Simulation summary

Rb2AgAuCl5F (space group Fmm2) by BEEF-vdW => hole mass (harmonic mean over directions) 0.649 m_e
C2H6Mg (space group P21/c) by rVV10 => hole mass (harmonic mean over directions) 1.939 m_e
Sn2H2Cl4 (space group P21/c), at 1.5 GPa by r2SCAN+rVV10 => hole mass (harmonic mean over directions) 1.562 m_e
KLiSn4Cl10 (space group I422) by optB88-vdW => hole mass (harmonic mean over directions) 1.264 m_e